compound	space group	system	functional	remark	top zone-centre optical mode [cm⁻¹]
Os2LaGe2	I4/mmm	-	MACE-MPA-0 (machine-learned potential)	without LO-TO splitting	227
Os3Ba2O8	C2/m	-	PET-OMat-S (machine-learned potential)	without LO-TO splitting	600
NiRb3H6	Fm-3m	-	AM05	without LO-TO splitting	1594
BiSc2S	R-3m	-	PBEsol	without LO-TO splitting	318
Mn2Lu2O3Se2	I4/mmm	-	PBEsol	not the ground state; without LO-TO splitting	646
Co2FeSi	P4/mmm	-	SevenNet-0 (machine-learned potential)	doubtful: it relaxed to a cell whose proportions differ from the given one's by over 8%; without LO-TO splitting	330
ZnMg4S5	R-3m	-	PET-MAD-S 1.6 (machine-learned potential)	without LO-TO splitting	405
ULi4O5	I4/m	+2.25% (001) biaxial strain	HSE06	without LO-TO splitting	744
LaAgC	P4/nmm	-	MACE-MPA-0 (machine-learned potential)	without LO-TO splitting	448
Li2ZrBr6	P-31m	-	MACE-MPA-0+D3(BJ) (machine-learned potential)	without LO-TO splitting	307
BaOsPtO6	P-31c	-	MACE-MPA-0 (machine-learned potential)	without LO-TO splitting	628
Ir2CoLa6Ba3	P-31m	-	MACE-MPA-0 (machine-learned potential)	without LO-TO splitting	131
C11H6ClO3P	P-1	4.5 GPa	rVV10	without LO-TO splitting	3226
PtTlPO6	P312	-	MACE-MPA-0 (machine-learned potential)	without LO-TO splitting	647
UCuGa	P-62m	-	r2SCAN	doubtful; without LO-TO splitting	201
MoPd8	I4/mmm	-	MEAM (force field)	without LO-TO splitting	209